{"compound": "aqueous reaction in which the HO2⁻ anion oxidizes the germanium–silicon bond of the SiGe model cluster GeH(SiH3)2-SiH3", "system": "extra explicit H2O: 3, etchant: 1 mol/L, reaction type: multistep oxidation", "method": "r²SCAN-D4/SMD//B3LYP-D4", "remark": "this method missed its lab check; no saddle was found, so a constrained structure stands in for it", "Gibbs energy at 25 °C of the second transition state, where the germanium–silicon bond breaks, referenced to infinitely separated reactants [kJ/mol]": 20.7}
{"compound": "the gas-phase dissociative electron attachment e⁻ + Mo(EtCp)(CO)2 → Mo(EtCp)(CO)⁻ + CO", "method": "r²SCAN-D4//ωB97X-D3(BJ)", "remark": "not checked against measurements; a ground state's spin is unsure", "minimum energy thermochemically required for the reaction at 0 K [eV]": 1.48}
{"compound": "excess Cu atom in borophosphosilicate glass with B/Si = 3/14 and P/Si = 2/14", "system": "net charge 0, mean of per-cell minimum-energy sites", "method": "DD-PBE0 on r²SCAN geometries", "remark": "not checked against measurements; the glass is a bond-switching model", "solution energy (atomic Cu reference) [eV]": -0.39}
{"compound": "(101)-oriented head-to-tail 90° domain wall in the Pca21 phase of HfO2", "system": "a twin that exchanges a and c, by the operation (c,b,a)", "method": "HSE06 on r²SCAN+rVV10 geometries", "remark": "not checked against measurements", "γ_DW [mJ/m²]": 439.3, "wall-migration barrier for the entire wall advancing one step, each O staying in its own cation tetrahedron [mJ/m²]": 172.5}